* tantalum nitride (10-10) (P-62m) grown on Ga<sub>2</sub>AsP(112) (P-4m2) [zincblende (110)], lattice match 4: r²SCAN+rVV10 shortest nearest-neighbor distance across the interface 2.02 angstrom
* Ti<sub>2</sub>AlC(0001) (P6<sub>3</sub>/mmc) grown on zinc antimonate (101) (P4<sub>2</sub>/mnm): r²SCAN+rVV10 shortest nearest-neighbor distance across the interface 1.91 angstrom, interface dipole potential step ΔV -0.869 eV
* manganese arsenide (10-10) (P6<sub>3</sub>/mmc) grown on gallium phosphide (110) (F-43m): r²SCAN+rVV10 shortest nearest-neighbor distance across the interface 2.44 angstrom, interface dipole potential step ΔV 0.0947 eV
* P63/mmc V2AlC(0001) on Fm-3m CdF2(111): r²SCAN+rVV10 shortest nearest-neighbor distance across the interface 2.05 angstrom, interface dipole potential step ΔV 0.303 eV
* pentatungsten trisilicide (100) (I4/mcm) grown on 4H silicon carbide (10-10): r²SCAN+rVV10 shortest nearest-neighbor distance across the interface 2.01 angstrom, interface dipole potential step ΔV -0.564 eV
* V<sub>3</sub>B<sub>2</sub>(110) (P4/mbm) grown on lutetium oxide (110) (Ia-3): r²SCAN+rVV10 shortest nearest-neighbor distance across the interface 1.99 angstrom, interface dipole potential step ΔV 3.32 eV
* tungsten diboride (0001) (P6<sub>3</sub>/mmc) grown on gallium phosphide (110) (F-43m): r²SCAN+rVV10 shortest nearest-neighbor distance across the interface 2.43 angstrom, interface dipole potential step ΔV 0.298 eV
* platinum(110) (Fm-3m) grown on lanthanum oxide (110) (Ia-3): r²SCAN+rVV10 shortest nearest-neighbor distance across the interface 2.06 angstrom, interface dipole potential step ΔV 3.13 eV